DFT results

| Formula | Symmetry | Case | Theory | Remark | Result |
|---|---|---|---|---|---|
| Nb2MoNi(110) | P4/mmm | 9.1 Å thick film | r²SCAN+rVV10 | - | specific surface energy 2.66 J/m^2 |
| TaNbSn2S4Se4 | P-1 | - | TM | doubtful: it includes the strain energy of another functional's geometry | energy of mixing ΔE_mix (reference states: NbSnS2Se2 and TaSnS2Se2, both in space group C2/m) -1.347 meV/atom |
| LaTeSe2O | P4/nmm | (100) surface, 8.2 Å film | hybrid DFT (HSE06) | - | electron work function 4.63 eV |
| NiV2S4 | P-1 | Cd substituting for V, 1 in 10 | DFT (r2SCAN) | - | lattice parameter a 3.289 Å; cell length b 5.928 Å; unit-cell parameter c 6.316 Å; mean dopant-site bond length (CN = 6) 2.561 Å; ΔV_atom/V_atom 3.439 % |
| Cr4PtRh11 | I4/mmm | - | DFT (r2SCAN) | - | lattice parameter a 7.588 Å; unit-cell parameter c 7.588 Å |
| In3AlP2Sb2 | Cmm2 | As substituting for Sb, 1 in 8 | r²SCAN+SOC | doubtful: it includes the strain energy of another functional's geometry | substitution energy E_sub -0.55 eV |
| IrCo | Pnma | (100) surface, 9.1 Å film | DFT (r2SCAN) | - | electron work function 4.99 eV |
| AcZnPO | P4/nmm | (100) surface, 14.3 Å film | hybrid DFT (HSE06) | - | specific surface energy 0.89 J/m^2 |